At the DFT (PBEsol) level, chalcopyrite AlGaN2 ((001) in-plane biaxial strain of -2.25%) shows a ΔE vs. the undeformed cell of 10.14 meV atom⁻¹ and an average in-plane stress (tensile positive) of -6.523 GPa.
According to PET-OMAD-S (machine-learned potential), AlC2MoNb2 (P63mc, hexagonal) has a modulus of rigidity (Hill average) of 116.8 GPa, an E_VRH of 292.4 GPa, a C11 of 325.2 GPa, a C12 of 115.8 GPa, a C13 of 138.7 GPa and a C33 of 328.8 GPa.
At the PET-MAD-S 1.6 (machine-learned potential) level, AlAs2In5P4 (P3m1, trigonal) ((0001) in-plane biaxial strain of +2.4%) shows a lowest optical-branch frequency at the BZ center (negative for an imaginary mode) of 32.87 cm⁻¹.
At the r2SCAN+D3(BJ)-ATM level, Ga3Ge3SSb3Se2 (P31m, trigonal) shows a hole conductivity effective mass (directional harmonic mean) of 0.315 m0, a largest normal-mode wavenumber at the simulation cell's Brillouin-zone center of 299.2 cm⁻¹ and an alloy formation enthalpy from the P3m1 parent compounds GeGaSbSe and GeGaSbS of -1.555 meV atom⁻¹.
At the PET-OMat-S (machine-learned potential) level, Cd3Ge2MgRh4 (Cm, monoclinic) shows a ΔE_f of -0.33 eV per atom.
At the r2SCAN meta-GGA level, Nb4N5 (I4/m) (+1.6% biaxial strain in the (001) plane, other dimensions held) shows a mean distance to the closest neighbouring atom of 2.122 Å, a distance from niobium to the closest atom in its first coordination shell of 2.100 Å and a maximum distance from Nb to its first-shell neighbors of 2.266 Å.
At the DFT (PBEsol) level, As2MgNa2Zn (P-4m2, tetragonal) shows a mean atomic volume of 21.2 Å³/atom.
According to Stillinger-Weber (force field), Cd2HgS2Te (Imm2, orthorhombic) ((010) in-plane biaxial strain of +3%) (remark: without LO-TO splitting) has a top zone-centre optical mode of 350 cm⁻¹.
At the r2SCAN meta-GGA level, Br3IPt2 (P1, triclinic) ((001) in-plane biaxial strain of -2%) shows a mean atomic volume of 30.1 Å³/atom.
At the SevenNet-l3i5 (machine-learned potential) level, CuNbNi6 (Cmmm, orthorhombic) shows a mean atomic volume of 11.7 Å³/atom.
At the MACE-MPA-0 (machine-learned potential) level, CaLiP (P63/mmc, hexagonal) (remark: without LO-TO splitting) shows a top zone-centre optical mode of 422 cm⁻¹.
According to MACE-MPA-0 (machine-learned potential), Be2P4SiSn (I-4, tetragonal) has a modulus of rigidity (Hill average) of 46.83 GPa, an E_VRH of 116.9 GPa, a C11 of 117.5 GPa, a C12 of 56.52 GPa, a C13 of 57.26 GPa and a C33 of 118.8 GPa.
At the DFT (PBEsol) level, Cd3O4Zn (P-43m, cubic) ((110) in-plane biaxial strain of +1%) (remark: without LO-TO splitting) shows a top zone-centre optical mode of 487 cm⁻¹.
At the PBEsol+D3 level, Sr2MgO2ClBr (I4mm) shows a hole conductivity effective mass (directional harmonic mean) of 1.605 m0.
According to DFT (PBEsol), Nb2Se6Sn3Ta (P-62m, hexagonal) has an average DOS within approximately ±0.4 eV of the Fermi level of 0.420 states/eV per atom, a largest normal-mode wavenumber at the simulation cell's Brillouin-zone center of 317.8 cm⁻¹ and an alloy formation enthalpy from the P-6m2 parent compounds TaSnSe2 and NbSnSe2 of -0.561 meV atom⁻¹.
According to PET-OMat-S (machine-learned potential), FeAg2Cu (P4/mmm) has a modulus of rigidity (Hill average) of 37.04 GPa, an E_VRH of 100.0 GPa, a C11 of 183.1 GPa, a C12 of 65.58 GPa, a C13 of 92.82 GPa and a C33 of 136.8 GPa.